First-principles data

rhodium silicide (P2$_{1}$3), B20 structure, in shear on (001) along [100], other stresses relaxed | r2SCAN meta-GGA | modulus of rigidity at low strain 103 GPa
Fe (Im-3m), in shear on (123) along [11-1], other stresses relaxed | DFT (PBEsol) | modulus of rigidity at low strain 90 GPa
phosphorus (Cmce), black-phosphorus-type structure, axes a < c < b, in shear on (010) along [101], other stresses relaxed | r²SCAN+rVV10 | modulus of rigidity at low strain 3.6 GPa